DFT results

When ZrAl₃(001) on TiN(100) is calculated with r2SCAN+rVV10, the work of separation is 1.71 J/m², the shortest distance across is 2.18 Å and the contact potential is 1.44 eV.
When the SrSi₆N₈(100)/AlN(101̄0) heterointerface is calculated with r2SCAN+rVV10 with HSE06 band edges, the valence offset (film less substrate) is 1.19 eV and the conduction offset (film less substrate) is -0.0175 eV.
When rhombohedral MoS₂(0001) on GaAs(110) is calculated with r2SCAN+rVV10, the work of separation is 0.259 J/m², the shortest distance across is 3.41 Å and the interface dipole is 0.152 eV.
When the Si₃Ge(110) [diamond structure (100)]/Si(110) heterointerface, fit 3 is calculated with r2SCAN+rVV10 with HSE06 band edges, the valence offset (film less substrate) is -0.0771 eV and the conduction offset (film less substrate) is -0.368 eV. As measured, the interface of Si with Si0.75Ge0.25 has a conduction band offset of 0 eV (in size, film, strained, on unstrained Si (y = 0), error 60 meV, in situ x-ray photoemission). As measured, the interface of Si0.75Ge0.25 with Si has a valence band offset of 0.13 eV (Si0.75Ge0.25's edge is the higher).
When Pt₂Si₃(0001) on Ir₂P(111) is calculated with r2SCAN+rVV10, the work of separation is 3.94 J/m², the shortest distance across is 2.47 Å and the contact potential is -0.653 eV.
When I4/mcm W5Si3(110) on Fm-3m Au(110) is calculated with r2SCAN+rVV10, the work of separation is 3.31 J/m², the shortest distance across is 2.49 Å and the contact potential is -0.466 eV.
We ran r2SCAN+rVV10 on Si₂N₂O(110) on Y₃GaO₆(110) and found that its work of separation is 1.92 J/m², its shortest distance across is 1.64 Å and its interface dipole is 3.00 eV.
When a MgAl₂Se₄/PbI₂ heterobilayer is calculated with r2SCAN+rVV10 with HSE06 band edges, the electron barrier from the lower sheet into the upper is 0.996 eV.
When TiAlN₂(001) [rock salt (100)] on RuSi(100) is calculated with r2SCAN+rVV10, the shortest distance across is 2.13 Å and the interface dipole is -2.98 eV.
When Tm on a Ga₂AsSb(110) substrate is calculated with r2SCAN with HSE06 band edges (remark: this method failed a lab check: a barrier's change between two contacts on one III–V crystal; this method failed a lab check: a barrier's change between two nitrides or other such compounds on Si or Ge; 4f levels left out), the electron barrier is 0.0625 eV and the hole barrier is 0.349 eV.
When the Ga₃PO₇(112̄0)/Si(111) heterointerface is calculated with r2SCAN+rVV10 with HSE06 band edges, the valence offset (film less substrate) is -4.47 eV and the conduction offset (film less substrate) is -0.117 eV.
When Ga₀.₆₈₇₅Al₀.₃₁₂₅N/AlN, strained to AlN (0001) is calculated with HSE06 + spin-orbit coupling (remark: this method failed a lab check: barrier for holes), the hole barrier from the first layer into the second is 0.607 eV.
We ran r2SCAN+rVV10 with HSE06 band edges on the AlP(110)/ZrOS(100) heterointerface, fit 2 and found that its valence offset (film less substrate) is 1.49 eV and its conduction offset (film less substrate) is 0.272 eV.
When NiSb₂(101) on Ni₃Se₂(101̄1) is calculated with r2SCAN+rVV10, the work of separation is 0.818 J/m², the shortest distance across is 2.48 Å and the contact potential is 0.0643 eV.
When the Y₃Al₅O₁₂(110)/CdO(100) heterointerface is calculated with r2SCAN+rVV10 with HSE06 band edges, the valence offset (film less substrate) is -1.06 eV and the conduction offset (film less substrate) is 4.31 eV.
When Al(100) on AlGa₃N₄(010) [wurtzite (11-20)], fit 2 is calculated with r2SCAN+rVV10, the shortest distance across is 1.89 Å and the interface dipole is 0.176 eV.